compound & space group & case & theory & remark & result \\
\hline
γ-barium pentafluoroaluminate & - & p-type carriers & r²SCAN + spin-orbit coupling & The holes are so heavy that they may hop rather than move in bands, which the calculation assumes & thermoelectric power at room temperature and a carrier density of 1e+18 cm⁻³ 783 uV/K; thermoelectric power at room temperature and a carrier density of 1e+19 cm⁻³ 584 uV/K; thermoelectric power at room temperature and a carrier density of 1e+20 cm⁻³ 387 uV/K; thermoelectric power at room temperature and a carrier density of 1e+21 cm⁻³ 195 uV/K \\
BaGeOF$_{4}$ & No. 57 & free carriers (electrons) & r²SCAN + spin-orbit coupling & - & thermoelectric power at room temperature and a carrier density of 1e+18 cm⁻³ -423 uV/K; thermoelectric power at room temperature and a carrier density of 1e+19 cm⁻³ -231 uV/K; thermoelectric power at room temperature and a carrier density of 1e+20 cm⁻³ -79 uV/K \\
potassium amidozincate (K$_{2}$Zn(NH$_{2}$)$_{4}$) & No. 2 & free carriers (electrons) & r²SCAN + spin-orbit coupling & - & thermoelectric power at room temperature and a carrier density of 1e+18 cm⁻³ -390 uV/K; thermoelectric power at room temperature and a carrier density of 1e+19 cm⁻³ -200 uV/K; thermoelectric power at room temperature and a carrier density of 1e+20 cm⁻³ -62 uV/K \\
CaCd$_{2}$P$_{2}$ & No. 164 & p-type carriers & r²SCAN + spin-orbit coupling & - & thermoelectric power at room temperature and a carrier density of 1e+18 cm⁻³ 498 uV/K; thermoelectric power at room temperature and a carrier density of 1e+19 cm⁻³ 308 uV/K; thermoelectric power at room temperature and a carrier density of 1e+20 cm⁻³ 150 uV/K; thermoelectric power at room temperature and a carrier density of 1e+21 cm⁻³ 37 uV/K \\